DFT results

MgCdZnS3 (P63mc) was studied in r2SCAN, where its mean atomic volume equals 22.5 Å³ per atom.

Within PET-MAD-S 1.6 (machine-learned potential), delafossite PdCoO₂ (R3̄m, no. 166) (ε_biax = -1.2% in the (0001) plane) is found to have an elastic strain energy of 4.303 meV per atom and an average in-plane stress (tensile positive) of -5.640 GPa.